Computed values

Compound & Symmetry & Case & Functional & Remark & Result & experiment \\
\hline
TaNbInC & P-3m1 & - & rev-vdW-DF2 & - & formation energy -0.5 eV per atom & - \\
AlZr2N & No. 166 & - & r2SCAN meta-GGA & - & volume 16 Å³ per atom & - \\
C & No. 227 & - & r2SCAN meta-GGA & - & lattice constant a 3.560 Å; density 3.536 g/cm³; mean distance to the nearest neighbour 1.542 Å; shortest distance from C to its first shell of neighbours 1.542 Å; longest distance from C to its first shell of neighbours 1.542 Å & a = 3.567 Å (diamond, 298 K, recovered after high-pressure laser heating, powder XRD), density 3.51 g/cm³ (diamond, type IIa) \\
Pd2Ta3 & No. 139 & -2% (001) biaxial strain & DFT (PBEsol) & without LO-TO splitting & highest zone-center phonon frequency 192 cm⁻¹ & - \\
ZnMgSeTe & No. 9 & - & AK13 & - & calculated band gap 3.4 eV & - \\
PtGe2 & Fm-3m & - & HSE03 & - & calculated band gap 0.0 eV & PtGe2 (Pnnm): band gap 0 eV (metallic, no gap) \\
AuBa & No. 166 & constrained to the BaIr lattice & r2SCAN meta-GGA & - & Drude plasma energy (in the basal plane) 1.575 eV; resistivity times mean free path, ρλ (mean over directions) 47.69 10⁻¹⁶ Ω m²; resistivity times mean free path, ρλ (in the basal plane) 57.42 10⁻¹⁶ Ω m²; resistivity times mean free path, ρλ (along c) 35.62 10⁻¹⁶ Ω m² & - \\
Ag3Ru3MoTa & No. 187 & - & r2SCAN meta-GGA & - & volume 15 Å³ per atom & - \\
HgSiF6 & No. 148 & - & r2SCANh+SOC & - & calculated smallest direct gap 4.999 eV & - \\
Ni2MgB2 & No. 139 & - & DFT (PBEsol) & - & density of states within about 0.2 eV of the Fermi level 0.536 states/eV per atom; shear modulus (Hill average) 91.29 GPa; Young's modulus (Hill average) 237.0 GPa; elastic constant C11 273.0 GPa; elastic constant C12 166.7 GPa; elastic constant C13 137.8 GPa & - \\
Rb2SeCl4IBr & I4mm & - & WC & - & calculated band gap 1.7 eV & - \\
RhHfP & No. 189 & - & revTPSS & - & formation energy -1.2 eV per atom & - \\